- NiZr2Si [#11]: r²SCAN G-modulus 67 GPa, Young's modulus 173 GPa
- MgScSbTe [#186], gap: own, wavelength: 365, period: 100, width: 30, height: 150: Meep, on r²SCAN+rVV10 WGP ER (λ = 365 nm) 36.9 dB, wire-grid transmission for the passed polarisation at 365 nm 64 %
- Bi2Pd2Sr(103) slab [#11]: r²SCAN+rVV10 E_surf 0.82 J m-2
- Fe2Ba3O6 [#148]: HSE calculated smallest direct band-gap energy E_g,dir 4.22 eV
- ZnHf2N [#63]: the Boltzmann equation for a metal (on r²SCAN's electron-phonon coupling, with PBEsol's spin-orbit correction) electron λ_mfp (300 K, r2SCAN, any SOC correction applied) 3.6 nm, intrinsic (phonon-limited) resistivity ρ_e-ph at T = 300 K (r²SCAN plus SOC correction, if any) 65.40 uOhm cm, line resistivity at 8 nm linewidth and 300 K (square cross-section, r2SCAN with any spin-orbit coupling correction) 50.2 uOhm cm, Drude transport lifetime τ_tr at T = 300 K 6.6 fs, resistivity anisotropy ρ_max/ρ_min (r2SCAN, with any spin-orbit correction) 2.26, lowest principal value of ρ_e-ph at 300 K from r2SCAN with any correction for spin-orbit interaction 42.13 uOhm cm
- Ba2N (dibarium nitride) [#166]: anisotropic Eliashberg theory in r²SCAN superconducting transition temperature from anisotropic Eliashberg theory in r2SCAN, including any correction for spin-orbit coupling 0.4 K
- RbCO2N4 [P-1]: a calculation of effective masses (r²SCAN on HSE06's structure, without spin-orbit coupling) energy separation to the next conduction band at the CBM 1.00 eV, smallest separation ΔE_min to the next band for near-edge hole states 0.36 eV, hole effective mass in the lightest direction 9.36 m_e, absolute VBM offset between spin channels 0.00 eV, splitting between the top two valence bands at the VBM 0.41 eV
- ZnNi6Mn [#123]: GGA-PBEsol average phonon-limited current spin polarization 55 %, maximum spin polarization of the phonon-limited current over all directions 57 %, absolute value of the average spin polarisation of the phonon-limited current 55 %, minimum eigenvalue of the electron-phonon resistivity tensor ρ_e-ph at 300 K 6.50 uOhm cm